Pb5CdSn2Te8 in Cm | SCAN (remark: doubtful: it includes the strain energy of another functional's geometry) | formation energy -0.34 eV per atom
ordered Ta0.25Nb0.75N in Cm | WC (remark: doubtful: it includes the strain energy of another functional's geometry) | formation energy -1.52 eV per atom
Ag2ZnSiO4 in C2/m | DFT (PBEsol) | formation energy -1.41 eV per atom
ordered LaNi2Ga0.5Al1.5 in P-4m2 | PET-OMat-S (machine-learned potential) | formation energy -0.54 eV per atom
manganese silicide Mn12Si5 in R32 | PET-OMat-S (machine-learned potential) | formation energy -0.30 eV per atom
Cu2NCl in P-6m2 | rev-vdW-DF2 | formation energy 0.42 eV per atom
TaNb3Co2Si4 in C2 | N12 | formation energy -0.89 eV per atom
Co-Fe-Pd compound Co4Fe3Pd in P-6m2 | rSCAN (remark: doubtful: it includes the strain energy of another functional's geometry) | formation energy 0.09 eV per atom